DFT results

Compound & Case & Method & Remark & Result \\
\hline
As vacancy near the Al2O3/Ga-terminated GaAs(001) interface & 1.7 Å deep in GaAs, measured from interface 1 (upper cation-terminated (001) face of GaAs against Al2O3), 4 Ga neighbours & HSE06 hybrid DFT & one site in one model; one charge is only metastable; the defect moves or rebonds away from this site; includes a wider rearrangement of the stack; not converged with the cell's size; this method missed its lab check & E_t − E_v (+3/+2), GaAs -0.43 eV; depth of the (+3/+2) level below the GaAs conduction band minimum 1.68 eV; (+3/+2) charge transition level above the VBM of amorphous Al2O3 2.33 eV; separation between the amorphous Al2O3 conduction-band edge and the +3/+2 trap level, E_C − E_t 3.11 eV; E_t − E_v (-1/-2), GaAs 1.50 eV; depth of the (-1/-2) level below the GaAs conduction band minimum -0.25 eV \\
an O vacancy near the interface of HfO2 on Ga-terminated GaAs(001) & 1.1 Å into the amorphous HfO2 from interface 2, the lower cation-terminated (001) face of GaAs against HfO2, at a site bonded to 1 Ga + 2 Hf & r2SCAN meta-GGA & one site in one model; one charge is only metastable; includes a wider rearrangement of the stack; the defect moves or rebonds away from this site; not converged with the cell's size; a lower structure may be missing; the same calculation in HSE06 missed its lab check & E_t − E_v (+2/+1), GaAs 3.42 eV; E_t − E_v (+2/0), GaAs 1.72 eV \\